WO3 (P21/c), Mn_i defect by r2SCAN meta-GGA (remark: this charge state isn't settled) → shortest Mn–O bond length, q = +7 1.65 Å
tetragonal BaTiO3 (P4mm), Mn on Ti's site by HSE06 hybrid DFT (remark: the perfect host is probably unstable at 0 K) → shortest Mn–O bond length, q = -2 2.13 Å, distance of the Mn atom from the lattice site, charge -2 0.06 Å, shortest Mn–O bond length, q = -3 2.12 Å, distance of the Mn atom from the lattice site, charge -3 0.06 Å